[MACE-MPA-0 (machine-learned potential)] Na2SrO2 in P-3m1, neutral Na vacancy, 45-atom cell, from the pure elements: energy of formation = 1.32 eV
[DFT (PBEsol)] W3MoCr2 in P4/mmm, (101) surface, 8.7 Å film: workfunction = 4.25 eV
[DFT (PBEsol)] AgAlSiTe4 in I-4: harmonic average of the effective mass of holes over crystal directions = 0.247 m₀, Voigt–Reuss–Hill shear modulus = 19.23 GPa, isotropic Young's modulus in the Voigt–Reuss–Hill (VRH) scheme = 48.52 GPa, elastic tensor component C11 = 49.38 GPa, elastic tensor component C12 = 23.36 GPa, elastic tensor component C13 = 27.27 GPa
[r2SCAN meta-GGA] AgCd2GaO4 in I-42m, Cl substituting for O, 1 in 16: lattice parameter a = 5.220 angstrom, c-axis lattice parameter = 9.028 angstrom, average distance from the impurity site to its closest neighbour = 2.403 angstrom, relative change in mean atomic volume = 3.752 %
[GAM] Pb₈Sn₂S₅Se₅ in P1̄, Sb atom occupying a Sn lattice site, 1 in every 4 substituted (remark: doubtful: it includes the strain energy of another functional's geometry): ΔE_sub = 0.91 eV
[HSE06 hybrid DFT] ordered Sn₀.₀₆₂₅Ge₀.₈₇₅Si₀.₀₆₂₅ in R3m, neutral Ge vacancy (site 9 of 14), relative to the pure elements, supercell of 48 atoms (remark: doubtful: it includes the strain energy of another functional's geometry): energy of formation = 2.90 eV
[r2SCAN+SOC] PdNi4AlP in P4/mmm, Ga substituting for Al, 1 in 4: ΔE_sub = 0.66 eV
[r2SCAN meta-GGA] Ni2ZrGe2 in I4/mmm, Zn substituting for Ge, 1 in 10: lattice parameter a = 3.833 angstrom, c-axis lattice parameter = 9.955 angstrom, average distance from the dopant site to its 5 nearest neighbors = 2.342 angstrom, relative change in mean atomic volume = -0.127 %